DFT results

crystal  space group  system  method  remark  result
Mg3HgTe4  P-43m  +1.5% uniaxial strain along [001]  r2SCAN  -  volume per atom 34.3 A^3/atom
B19 TiPd  Pmma  -  r2SCAN  without LO-TO splitting  ω_max(Γ) 244 cm-1